First-principles data

Calculations on monoclinic intermetallic AgGa₉Al₂ (space group C2/m) with r2SCAN meta-GGA yield a bulk modulus of 63 GPa.

Calculations on Pt4Ga3Al (space group R3) with r2SCAN meta-GGA yield a calculated band gap of 0.00 eV.

Calculations on cubic intermetallic Li₂MgTl (space group Fm3̄m) with r2SCAN meta-GGA yield a permittivity at 633 nm (ε1) of 4.9 and a permittivity at 633 nm (ε2) of 26.

Calculations on orthorhombic intermetallic Mg₂NiCuGa₄ (space group Amm2) with r2SCAN meta-GGA yield a mean Bader basin volume (Mg) of 6.2 Å³, a mean Bader basin volume (Ni) of 17.6 Å³, a mean Bader basin volume (Cu) of 17.9 Å³ and a mean Bader basin volume (Ga) of 19.1 Å³.

With r2SCAN+rVV10, we obtain for monoclinic potassium lead zinc selenide (K₂PbZn₂Se₄) (space group C2/m) a mean Bader basin volume (K) of 22.4 Å³, a mean Bader basin volume (Pb) of 24.6 Å³, a mean Bader basin volume (Zn) of 14.4 Å³ and a mean Bader basin volume (Se) of 36.6 Å³.

Calculations on tetragonal intermetallic Ti₄Cu₃Au (space group P4mm) with r2SCAN meta-GGA yield a permittivity at 633 nm (ε1) of 3.1 and a permittivity at 633 nm (ε2) of 34.

With r2SCAN meta-GGA, we obtain for rhombohedral lanthanum zinc ruthenium oxide (La₂ZnRuO₆) (space group R3̄) a mean Bader charge (La) of 2.15 e, a mean Bader charge (Zn) of 1.39 e, a mean Bader charge (Ru) of 1.79 e and a mean Bader charge (O) of -1.25 e.

With r2SCAN meta-GGA, we obtain for tetragonal intermetallic SrIrZnSn₂ (space group P4/nmm) a states at the Fermi level of 0.42 per eV per atom.

With r2SCAN meta-GGA, we obtain for Sc2MgRh2 (space group P4/mbm) a formation energy of -0.77 eV per atom.

With r2SCAN+U, we obtain for monoclinic zinc nickel plutonium oxide (ZnNiPuO₆) (space group C2/c) a formation energy of -1.77 eV per atom.

With r2SCAN+rVV10 shifted to the HSE06 gap, we obtain for Te2SeO7 (space group Pmn21) a refractive index at long wavelengths of 2.00, an electronic permittivity of 4.01, a refractive index at 589 nm of 2.06, a birefringence at long wavelengths of 0.056, a birefringence at 589 nm of 0.059 and a Abbe number of 26.

With r2SCAN+rVV10, we obtain for triclinic C₇H₁₀N₂O₂ (space group P1̄) a gap slope with pressure of -87.2 meV/GPa, a calculated gap slope with log volume of 1.17 eV, a calculated least direct gap slope with log volume of 0.99 eV and a hydrostatic bulk modulus of 13.4 GPa.